Computed values

Q: What does r²SCAN+rVV10 give for an inhibitor layer of 1,2-ethanedithiol (bound by ethanedithiol → C2H5S2* + ½ H2) on pristine TiN(100) (grafting density 0.6 molecules/nm², 1.78 nm² simulation cell)?
A: The mean S-Ti bond length to the surface is 2.59 angstrom, the average Bader charge on each molecule's largest adsorbed fragment is -0.67 e and the μ_cell(inhibited) − μ_cell(uninhibited), positive for the positive end outward is -0.32 e Å.

Task: estimate the r²SCAN+rVV10 result for a full inhibitor layer of butanethiol (bound by BuSH → C4H9S* + H*) on bare TiSi2(001) in the C54 phase (grafting density 5.1 molecules/nm², 1.57 nm² simulation cell) (remark: the slab has a lower form).
Answer: mean S-Ti bond length to the surface 2.54 angstrom, mean S-Si bond length to the surface 2.28 angstrom, average Bader charge on each molecule's largest adsorbed fragment -0.62 e and μ_cell(inhibited) − μ_cell(uninhibited), positive for the positive end outward 0.59 e Å